4H-SiC (P6_3mc), Al_Si–C_Si center, 4H polytype, charge 0, spin 1/2, on the quasi-cubic site of Si and the quasi-cubic site of Si, about C1 symmetry, nucleus: C with 3 Si at 1.85 to 1.87 Å and 1 Al at 1.96 Å, 3.26 Å from the atom with the most spin
functional: PBEsol on HSE06 geometries
¹³C isotropic hyperfine parameter a_iso: 5.17 MHz
axial component b of the carbon-13 hyperfine tensor (A∥ = a + 2b): 7.75 MHz
Voronoi atomic spin population ρ: 0.073 electrons

cubic diamond (C), Ge_C–Mg_C center, charge -1, spin 1/2, about Cs symmetry, nucleus: C with 4 C at 1.51 to 1.55 Å, 4.37 Å from the atom with the most spin, mean of 2 alike
functional: PBEsol on HSE06 geometries
¹³C isotropic hyperfine parameter a_iso: 15.4 MHz
axial component b of the carbon-13 hyperfine tensor (A∥ = a + 2b): 1.07 MHz
Voronoi atomic spin population ρ: 0.014 electrons